Simulation summary

1. NbPt4S6Se4 (#156), +0.8% [11-20] uniaxial strain: PBEsol+DMFT theoretical band gap 0.00 eV
2. ScP (#194): DFT-PBEsol (remark: without LO-TO splitting) highest zone-center phonon 342 cm⁻¹
3. CoAu3 (#139): DFT-PBEsol (remark: not the ground state) orbital moment of the most magnetic element 0.089 μB, shear modulus (Hill average) 32.22 GPa, Young's modulus (Hill average) 91.11 GPa, elastic constant C11 195.6 GPa, elastic constant C12 168.5 GPa, elastic constant C13 163.7 GPa
4. Fe4PtPd3 (#12): DFT (r2SCAN) (remark: doubtful: it includes the strain energy of another functional's geometry) formation energy -0.17 eV per atom